When a sheet of rhombohedral ZnIn2S4 (R3m) (1 layer) is calculated with DFT (LDA) (remark: doubtful), the work function Φ is 6.73 eV. We ran DFT-PBE on the (100) face of orthorhombic Au3In (Pmmn) (7.1 Å film) and found that its work function Φ is 4.63 eV. In experiments on Ti (P63/mmc), the work function is 4.45 eV (photoelectric). We ran DFT-r2SCAN on the (001) surface of Ti (Fm-3m) (12.3 Å film) and found that its work function Φ is 4.03 eV. We ran DFT-PBE on the (100) face of monoclinic AuBiTe4 (P2/m) (17.6 Å film) and found that its work function Φ is 5.03 eV. When the (110) face of tetragonal AlCu (P4/mmm) (5.9 Å film) is calculated with DFT-PBE, the work function Φ is 4.32 eV. When the (110) surface of InBi (F-43m) (14.5 Å film) is calculated with PW91, the work function Φ is 3.98 eV. We ran r2SCAN+D3(BJ) on the (10-11) face of rhombohedral Ba2N (R-3m) (6.7 Å film) and found that its work function Φ is 2.18 eV. When the (100) face of monoclinic CaYAgGe (C2/m) (11.0 Å film) is calculated with rev-vdW-DF2, the work function Φ is 3.03 eV. We ran DFT-r2SCAN on the (111) face of δ-TiH2 (Fm-3m) (7.7 Å film) and found that its work function Φ is 4.11 eV. When a sheet of ZrTe2 (P-3m1) (5 layers) is calculated with DFT (LDA), the work function Φ is 5.14 eV. When the (311) face of cubic Al2Ru (Fm-3m) (12.2 Å film) is calculated with DFT (LDA), the work function Φ is 4.34 eV. When the (010) surface of VWSi4 (Cmmm) (15.6 Å film) is calculated with DFT-PBE, the work function Φ is 4.38 eV. In experiments on NiSi (Pnma), the work function is 4.84 eV. We ran DFT-PBEsol on the (100) face of MnP-type NiSi (7.6 Å film) and found that its work function Φ is 4.86 eV. When a (110) thin film of HfC (about 10 Å thick, with Nb for the outermost Hf) is calculated with DFT-PBE, the work function Φ is 4.30 eV. We ran r2SCAN+rVV10 on a (0001) thin film of Ru (about 11 Å thick) and found that its work function Φ is 5.01 eV. We ran DFT-PBE on the (110) face of CsCl-type FeRh (10.6 Å film) and found that its work function Φ is 4.78 eV.